DFT results

Within HSE, Ag2CdGeSe3Te [Amm2] (remark: doubtful: it includes the strain energy of another functional's geometry) is found to have a formation energy of -0.31 eV per atom.

CaSb [#160] was studied in HSE (remark: doubtful: it includes the strain energy of another functional's geometry), where its formation energy equals -0.94 eV per atom.

La<sub>2</sub>Mg<sub>2</sub>NSb<sub>2</sub> [#139] was studied in r²SCAN, where its formation energy equals -1.17 eV per atom.

Ag<sub>5</sub>Cu<sub>3</sub> [#12] was studied in DFT-LDA (remark: doubtful: it includes the strain energy of another functional's geometry), where its formation energy equals 0.10 eV per atom.